Computed values

Within DFT (r2SCAN), MnFe2Si (P4/mmm) is found to have a net magnetic moment μ of 1.79 μB/atom. In the lab, MnFe2Si (L21, Fm-3m) shows a saturation moment per atom of 0.44 μB (spontaneous magnetisation at 4.2 or 5 K).
Within rSCAN, Nb₂CrB₆ (P6/mmm) (fixed V₂CrB₆ cell) is found to have a net magnetic moment μ of 0.22 μB/atom.
Within DFT (LDA), SrMnIn₃ (Pm3̄m) (+2% strain applied along the [001] axis) is found to have a net magnetic moment μ of 0.00 μB/atom.
MnFe₇ (Fm3̄m) was studied in hybrid DFT (HSE06), where its net magnetic moment μ equals 3.18 μB/atom.
LiNi₅ (R32) was studied in DFT (r2SCAN), where its net magnetic moment μ equals 0.52 μB/atom.
Fe₃InSn₂ (P6/mmm) was studied in WC (remark: not the ground state), where its net magnetic moment μ equals 0.85 μB/atom.
Within DFT (r2SCAN), Ruddlesden–Popper bilayer strontium ruthenate (I4/mmm) ((110) in-plane biaxial strain of +1%) is found to have a net magnetic moment μ of 0.34 μB/atom.
Within DFT (LDA), Co₂Pt (Cmcm) (-3.6% strain applied along the [100] axis) is found to have a net magnetic moment μ of 1.25 μB/atom.
FeNi5 (Cmmm) was studied in DFT (LDA), where its net magnetic moment μ equals 0.94 μB/atom.
Within DFT (r2SCAN), Y₂FeC (Immm) ((001) in-plane biaxial strain of +0.5%) is found to have a net magnetic moment μ of 0.39 μB/atom.
Within DFT (r2SCAN), MnWB (P4/mbm) (remark: doubtful) is found to have a net magnetic moment μ of 0.65 μB/atom.
Within DFT-PBEsol, MnFe₃Ni₁₂ (P4/mmm) (-0.5% strain applied along the [110] axis) is found to have a net magnetic moment μ of 1.20 μB/atom.